DFT results

α-cristobalite SiO2(101) slab bearing 4.9 single silanols (≡Si-OH) per square nanometer of surface, band of the bend of CH bonded to two C and Ru (the 6th highest in wavenumber of 8 such; one mode per cell) at the reacting site after the step Ru(chd)(CO)3 → Ru(chd)(CO)2* + CO (chd = 1,3-cyclohexadiene), 1.6 nm² cell
functional: r2SCAN+rVV10
remark: the product may have lower forms
relative weight of the specified vibration in the band: 76 %